{"compound": "MnCuPtAu", "space_group": "Pmmm, No. 47", "method": "PBEsol+DMFT", "largest persistent d-electron local moment in the paramagnet [μB]": 3.978, "largest instantaneous d-shell magnetic moment [μB]": 4.062}
{"compound": "Zr2VC3", "space_group": "Immm, No. 71", "system": "at the lattice parameters of Zr2TiC3", "method": "PBEsol+DMFT", "largest persistent d-electron local moment in the paramagnet [μB]": 0.186, "largest instantaneous d-shell magnetic moment [μB]": 1.758, "quasiparticle mass enhancement 1/Z": 1.148}